Computed values

At the PBEsol with spin–orbit coupling level, ordered Hf0.5Zr0.5C in R-3m shows a plasma frequency of 3.2 eV, an rms electron speed at EF of 0.63 ×10⁶ m/s, an electron–phonon coupling-weighted log-average phonon energy ħω_log of 41 meV, an α²F(ω)/ω-weighted RMS phonon energy of 52 meV, a λ⟨ω²⟩ of 440 meV² and a phonon energy at which the cumulative electron-phonon coupling λ(ω) reaches half its total of 58 meV.